Within a learned potential, in random cells that it relaxed and DFT didn't, AlCo2Ni5 (P4/mmm, no. 123) (pair: Co Ni) is found to have an ordering energy from a machine-learning potential, with cells relaxed by the potential rather than by DFT of 31 meV per atom.
L21 AlFe2Ti (pair: Al Fe) was studied in a learned potential, in random cells that it relaxed and DFT didn't, where its ordering energy from a machine-learning potential, with cells relaxed by the potential rather than by DFT equals 167 meV per atom.
Within a learned potential, in random cells that it relaxed and DFT didn't, Li2MgAl20 (I4/mmm) (pair: Al Li) is found to have an ordering energy from a machine-learning potential, with cells relaxed by the potential rather than by DFT of -5 meV per atom.
Within a learned potential, in random cells that it relaxed and DFT didn't, Cr2TiO5 (C2/c) (pair: Cr Ti) is found to have an ordering energy from a machine-learning potential, with cells relaxed by the potential rather than by DFT of -12 meV per atom.